DFT results

amorphous SiO2 with 4.1 OH/nm², reaction O-H* + RuO4 → O-RuO3(OH)* at a full inhibitor layer of acetic acid (bound by AcOH + OH* → C2H3O2* + H2O; 3.4 per nm²), less one molecule per cell,, cell footprint 1.45 nm² / r²SCAN+rVV10 (remark: not checked against measurements; one patch of a glass that a learned potential made; the slab has a lower form) / transition-state energy (relative to the separated reactants) 0.80 eV / activation barrier (from the adsorbed state) 1.35 eV / shift of the transition-state energy by the inhibitor (inhibited less uninhibited surface, each at its best site) 0.16 eV / reaction energy (from the separated reactants to the adsorbed products) 0.56 eV